First-principles data

At the r2SCAN level, Mo solute atom at the [1-10]-axis Σ11 symmetric tilt CSL boundary on the (113) plane of fcc Ir (one solute per 0.86 nm² of boundary area) (remark: this method missed its lab check) shows an E_seg at the most favorable segregation site, relative to a substitutional site in bulk Ir (negative if bound) of -0.04 eV. According to r2SCAN, Al at the Ir(111)/bcc Ta(110) coincidence interface (Γ = 1/0.77 atoms/nm², 6:5 interface supercell, twisted by 19.5°, Ta lattice strained 0.8% and -1.3%) (remark: not checked against measurements; an idealized interface, with no sites tried inside the Ta) has an E_seg at the most favorable segregation site, relative to a substitutional site in bulk Ir (negative if bound) of -0.04 eV. At the RPBE level, S at the coincidence interface of Ir(111) with Al-terminated α-Al2O3(0001) (one solute atom per 0.77 nm², matched at 3:1 surface cells, rotated by 30°, Al2O3 strained by -1.1% and -1.1%) (remark: not checked against measurements; an idealized interface, with no sites tried inside the Al2O3; the cell's two interfaces act on each other across the thin layer) shows an E_seg at the most favorable segregation site, relative to a substitutional site in bulk Ir (negative if bound) of -1.42 eV. According to PBEsol, P at the coincidence interface of Ir(111) with Si-terminated 3C-SiC(111) (one solute atom per 0.77 nm², matched at 4:3 surface cells, rotated by 30°, SiC strained by 1.9% and 1.9%) (remark: not checked against measurements; an idealized interface, with no sites tried inside the SiC) has an E_seg at the most favorable segregation site, relative to a substitutional site in bulk Ir (negative if bound) of -1.15 eV. According to r2SCAN, Co at the coincidence interface of Ir(111) with Ti-terminated TiN(111) (one solute atom per 1.02 nm², matched at 16:13 surface cells, rotated by 13.9°, TiN strained by 0.8% and 0.8%) (remark: not checked against measurements; an idealized interface, with no sites tried inside the TiN) has an E_seg at the most favorable segregation site, relative to a substitutional site in bulk Ir (negative if bound) of -0.10 eV. At the RPBE level, Th at the Ir(111)/TaN(0001) coincidence interface with N-terminated WC-type TaN (one solute per 1.02 nm² of interface, lattice-matched at 16:13 surface cells with a 13.9° twist, mismatch strain of 2.7% and 2.7% taken up by TaN) (remark: not checked against measurements; an idealized interface, with no sites tried inside the TaN) shows an E_seg at the most favorable segregation site, relative to a substitutional site in bulk Ir (negative if bound) of -4.61 eV. At the RPBE level, P at the Ir(111)/β-Si3N4(0001) coincidence interface (one solute per 1.60 nm² of interface, lattice-matched at 25:3 surface cells with a 30° twist, mismatch strain of 3.2% and 3.2% taken up by Si3N4) (remark: not checked against measurements; an idealized interface, with no sites tried inside the Si3N4) shows an E_seg at the most favorable segregation site, relative to a substitutional site in bulk Ir (negative if bound) of -1.98 eV. At the PBEsol level, Mn at the Ir/SiO2 coincidence phase boundary, (111) plane of Ir against the O-terminated (0001) plane of α-quartz SiO2 (one solute per 0.83 nm² of interface, lattice-matched at 13:4 surface cells with a 13.9° twist, mismatch strain of -0.4% and -0.4% taken up by SiO2) (remark: not checked against measurements; an idealized interface, with no sites tried inside the SiO2; the partner has distorted; a lower, rearranged form isn't counted) shows an E_seg at the most favorable segregation site, relative to a substitutional site in bulk Ir (negative if bound) of -0.95 eV. According to r2SCAN, Cl at the coincidence interface of Ir(111) with N-terminated wurtzite AlN(000-1) (substituting on the most open Ir site, one solute atom per 0.77 nm², matched at 4:3 surface cells, rotated by 30°, AlN strained by 1% and 1%) (remark: not checked against measurements; an idealized interface, with no sites tried inside the AlN) has a segregation energy ΔE_seg from a bulk Ir substitutional site (negative if bound) of -2.82 eV. At the PBEsol level, O at the coincidence interface of Ir(111) with Ti(0001) (one solute atom per 1.02 nm², matched at 16:13 surface cells, rotated by 13.9°, Ti strained by 2.7% and 2.7%) (remark: not checked against measurements; an idealized interface, with no sites tried inside the Ti; the interface's composition is only metastable; a lower structure may exist; a lower, rearranged form isn't counted) shows an E_seg at the most favorable segregation site, relative to a substitutional site in bulk Ir (negative if bound) of -6.82 eV.